- Pd5NiTe6 (space group P-3m1): DFT-PBEsol theoretical band gap 0.00 eV
- Hf2Zr2Se3S5, sheet: DFT-HSE06 theoretical band gap 1.53 eV
- Hg2SSe (space group R3m, no. 160): RPBE theoretical band gap 0.00 eV
- α-manganese(II) sulfide, under biaxial strain of -1.2% in the (001) plane: DFT-PBE (remark: not the ground state) theoretical band gap 0.00 eV